DFT results

trigonal SmZn4As4 (P-3m1, No. 164) was studied in r²SCAN (remark: 4f moments left out), where its net spin moment equals 0.00 Bohr magnetons per atom.
rhombohedral Bi2Mn2S5 (R-3m, No. 166) was studied in HSE06, where its calculated direct band gap equals 1.38 eV and its density equals 4.70 g/cm^3.
hexagonal Ta3Cr3BeP2 (P-62m, No. 189) was studied in r²SCAN, where its K_0 equals 229 GPa.
Within r²SCAN, Ca2Rh2Sb (C2/c) is found to have a mean atomic volume of 21.9 Å³/atom.
Within r²SCAN, orthorhombic U2Mo (Fmmm, No. 69) is found to have a density of 16.81 g/cm^3, a formation energy with respect to competing phases of 88 meV per atom, an E_coh of 5.43 eV atom⁻¹ and a Fermi-level density of states of 1.53 per eV per atom.
Within r2SCAN+rVV10, monoclinic Tl2SiAs2 (C2/c, No. 15) is found to have an E_form of -0.03 eV atom⁻¹.
orthorhombic KNaPdF4 (Pmmm, No. 47) was studied in r2SCAN+rVV10, where its E_form equals -2.34 eV atom⁻¹.
Within r2SCAN+rVV10, trigonal KNi2CrO6 (P-31m, No. 162) (remark: the magnetic order is undecided) is found to have a net spin moment of 0.30 Bohr magnetons per atom.
Within r²SCAN, cubic RuPb2H6 (Fm-3m, No. 225) is found to have a density of 8.20 g/cm^3 and an E_coh of 2.79 eV atom⁻¹.
Within HSE06, orthorhombic PON (phosphorus oxynitride) (P2_12_12_1, No. 19) is found to have a calculated bandgap energy of 6.09 eV.
Within r2SCAN fit to orders, cubic KCrTe2 (Fd-3m, No. 227) (transition: Curie) is found to have a Weiss temperature θ from a fit to spin-configuration energies of 594 K, a width of the magnon spectrum from mapping the energies of magnetic orders onto a spin model of 145 meV and a spin-wave stiffness D from energy mapping of 282 meV Å².
Within r²SCAN, Zr3Ni4Ge4 (Immm) is found to have a density of 8.06 g/cm^3, a formation energy with respect to competing phases of -11 meV per atom, an E_coh of 5.41 eV atom⁻¹ and a Fermi-level density of states of 0.28 per eV per atom.